Calculated properties

aqueous cleavage of the Hf-O bond of Hf(OH)3-OY(OH)2(H2O) (a cluster model of doped or mixed HfO2) by F⁻, 3 further explicit waters, etchant at 1 mol/L, a path on which the metal first binds the new group
functional: ωB97M-V/C-PCM//B3LYP-D4
remark: this method missed its lab check; includes the metal's uptake of water; the metal may hold too few waters; forms with a further bridge, which can be much lower, were left out
ΔG of the reactant complex vs. separated reactants (25 °C): -132.5 kJ mol⁻¹
Gibbs energy of activation Δ‡G for TS1 measured from the isolated reactants (formation of the Hf-F bond, 25 °C): -101.7 kJ mol⁻¹
relative Gibbs energy ΔG of the intermediate (bond uncleaved, incoming non-water group bound to the metal, 25 °C, separated reactants as zero): -169.4 kJ mol⁻¹
Gibbs free energy of TS2 (Hf–O bond cleavage) relative to the separated reactants at 25 °C: -119.3 kJ mol⁻¹
Gibbs energy ΔG of the post-reactive complex relative to the reactants at infinite separation (25 °C): -146.6 kJ mol⁻¹

reaction AlH3(N(CH3)3)* → AlH2(N(CH3)3)* + H* on Al-terminated Al3Ta(110) precovered with 17.2 Al per nm², 1.4 nm² cell
functional: RPBE//rev-vdW-DF2
transition-state energy relative to the adsorbed reactant: 0.37 eV
E_TS − E(gas-phase reactant): 0.36 eV

amorphous InGaZnO_x (In/Ga/Zn molar ratio 3/1/1), O atom (of a hydroxyl; neighbours Zn at 1.94 Å (which has 4 O), In at 2.29 Å (5 O), In at 2.33 Å (6 O); H at 0.969 Å; 0.97 Å from the defect) at interstitial H (charge +1; as a hydroxyl; nearest metals Zn at 2.3 Å, Zn at 2.5 Å, In at 2.6 Å, In at 2.8 Å and In at 2.8 Å), 1 eV broadening, energy scale calibrated to ZnO's measured peak
functional: r2SCAN with half a core hole
remark: not checked against measurements; a learned potential made the glass; includes a lasting rearrangement of the glass
O K-edge XAS peak cross-section (1st of 3 peaks): 1.06 Mb
maximum cross-section σ_max of O K-edge absorption peak 2 of 3: 1.04 Mb
O K-edge XAS peak height (absolute cross section, 3rd of 3 peaks): 0.68 Mb

bulk CuCl2 (C2/m), etch reaction CuCl2(s) + 2 NH3(g) → Cu(NH2)2(g) + 2 HCl(g)
functional: r2SCAN+rVV10
overall reaction energy per removed atom: 3.49 eV

Ga_i in amorphous Ni₅₀Ta₅₀, relaxed from the largest voids, mean over sites
functional: DFT (r2SCAN)
remark: not checked against measurements; a learned potential made the glass
solution energy referenced to bulk Ga: -0.01 eV

gaseous cyclohexanone
functional: G0W0@ωB97X-D3(BJ)//ωB97X-D3(BJ)
remark: not checked against measurements
E_B of occupied level 15 (numbered from the HOMO, degenerate levels grouped): 20.8 eV
E_B of occupied level 16 (numbered from the HOMO, degenerate levels grouped): 23.4 eV
E_B of occupied level 17 (numbered from the HOMO, degenerate levels grouped): 24.3 eV
E_B of occupied level 18 (numbered from the HOMO, degenerate levels grouped): 26.4 eV
E_B of occupied level 19 (numbered from the HOMO, degenerate levels grouped): 31.8 eV

Pt(C₂H₅)F₅* → PtF₅* + C₂H₅* on Pt(111)
functional: optB88-vdW//rev-vdW-DF2
remark: the same calculation in rev-vdW-DF2 missed its lab check; only an estimate, as no saddle converged
transition-state energy relative to the adsorbed reactant: 1.88 eV

bare siloxane-terminated α-quartz SiO₂(0001), reaction H2 → H* + H* (dissociative adsorption), 1.44 nm² cell
functional: r2SCAN+rVV10
remark: another bond may react more easily; may be largely strain; charges from the smooth valence density
Bader net charge of the atoms supplied by the gas, with the products adsorbed: 0.02 e

reactant complex of the gas-phase reaction HfCp2Cl2 + Si(NH2)4 → Hf(NH2)CpCl2 + Si(NH2)3(cyclo[CHCHCHCHCH]), singlet; second reactant: a molecular model of an amino group; surface modeled: silicon nitride
functional: PBE0-D3(BJ)//ωB97X-D3(BJ)
remark: not checked against measurements
enthalpy at 298 K with respect to the infinitely separated reactants: -29.0 kJ mol⁻¹

zirconium silicide ZrSi₂ (Cmcm), Geᵢ
functional: PBEsol on r2SCAN geometries
remark: not checked against measurements; it pushes an atom of Si off its site
solution energy of Ge relative to bulk Ge: 3.13 eV

N interstitial at the Σ5 (210)[001] symmetric tilt GB in fcc Cu, one N atom per 0.14 nm² of boundary, pulled along its normal at 0 K with the lateral lattice held, 30-site bicrystal 3.6 Å across at its narrowest with boundaries 12 Å apart, strain counted from the clean bicrystal's length, tension positive
functional: DFT-PBEsol
remark: a rearranged structure's, as it has already given way in part
σ_nn(ε = 33%): 17.7 GPa
σ_nn(ε = 33.75%): 15.6 GPa
σ_nn(ε = 34.5%): 14.6 GPa
σ_nn(ε = 36%): 14.0 GPa
σ_nn(ε = 39%): 15.5 GPa
σ_nn(ε = 42%): 16.0 GPa

bixbyite In2O3 (Ia-3), Mo on In's site next to a vacancy of In, on the In site with 6 O neighbours at a mean 2.18 Å and the In site with 6 O neighbours at a mean 2.19 Å, net spin 1 μB at charge +1 and 0 μB at charge 0
functional: DFT (r2SCAN)
remark: one charge is never the lowest (negative U); such values missed their lab check
reorganization energy in charge state +1, from the optimized geometry of charge state 0: 0.48 eV
Huang–Rhys factor in charge state +1, starting from the geometry of charge state 0: 14
effective phonon energy ħΩ in charge state +1, along the +1/0 configuration coordinate: 23 meV
reorganization energy in charge state 0, from the optimized geometry of charge state +1: 0.85 eV
Huang–Rhys factor in charge state 0, starting from the geometry of charge state +1: 24
effective phonon energy ħΩ in charge state 0, along the +1/0 configuration coordinate: 30 meV